crystal; space group; system; functional; remark; result
SrNiPdSi; #164; -; hybrid DFT (HSE06); doubtful: it includes the strain energy of another functional's geometry; E − E(R3m) 1.17 meV atom⁻¹
InAlNSb; P3m1; -; hybrid DFT (HSE06); -; electronic DOS in a window of about ±0.2 eV centered on the Fermi energy 0.117 states/eV per atom
Mo₅Ir₃Ni₂; #8; at p = 10 GPa; DFT (r2SCAN); -; electronic DOS in a window of about ±0.2 eV centered on the Fermi energy 0.833 states/eV per atom
RhGe; Pnma; -; DFT (r2SCAN); -; electronic DOS in a window of about ±0.2 eV centered on the Fermi energy 0.455 states/eV per atom
Ca₃Ga; #123; -; PET-OMat-S (machine-learned potential); -; bulk elastic modulus 24 GPa
Ca₂AlGaSn₂H₂; #156; -; MACE-MPA-0 (machine-learned potential); without LO-TO splitting; highest optical phonon frequency at Γ 1389 1/cm
Nb₃MoC₄; #166; -; DFT (r2SCAN); -; "mass per unit volume 7.964 g/cm3; avg. NN distance rNN 2.219 angstrom; a-axis lattice constant 3.151 angstrom; unit-cell parameter c 30.75 angstrom; average distance from the Nb site to its 6 nearest neighbors 2.233 angstrom"
TiSn₃S₈; #166; ε_biax = +2% in the (112̄0) plane; rVV10; -; theoretical VBM–CBM gap 0.39 eV